- V_O with added F near the a-HfO$_2$/a-In$_3$GaZn$_2$O$_8$ interface, 1.2 Å into the amorphous In3GaZn2O8 from interface 1: HSE06 (remark: one site in one model; the defect moves or rebonds away from this site; a lower structure may be missing; not checked against measurements) binding energy (positive if bound) relative to interstitial F 5.4 Å into the amorphous In3GaZn2O8 (Fermi level at the VBM of amorphous In3GaZn2O8) 1.99 eV, binding energy (positive if bound) relative to interstitial F 5.4 Å into the amorphous In3GaZn2O8 (Fermi level at mid-gap of amorphous In3GaZn2O8) 1.99 eV